Q: What does PBEsol ΔSCF on r²SCAN+rVV10 geometries give for a Cl atom (bonded to B; accepting an H bond from O; one of 3 alike) of intact adsorbed BCl3 on am-Al₂O₃ with a surface OH concentration of 7.2 per nm² (0.90 nm⁻² coverage) (remark: not checked against measurements; one small patch, and a learned potential made the glass; the surface is metastable, as it has a lower form; a bond of the surface opens)?
A: The core-level Cl 2p3/2 binding-energy shift (relative to Cl bonded to B in gaseous BCl3) is -2.69 eV.